First-principles data

Calculations on manganese substituting for nickel at the Σ7 (321)[-111] symmetric tilt grain boundary in CsCl-type NiAl (solute coverage of one atom per 0.92 nm²) with PBEsol (remark: not checked against measurements) yield an E_seg,min (from a substitutional site in bulk NiAl, negative if bound) of -0.26 eV.